Simulation summary

formula; symmetry; system; theory; largest lasting moment of a d shell in the paramagnet [μB]; largest instantaneous moment of a d shell [μB]; mass enhancement of the quasiparticles
TiTe3; P4/mmm; +2% biaxial strain in the (110) plane, other dimensions held; PBEsol+DMFT; 1.947; 2.201; 5.171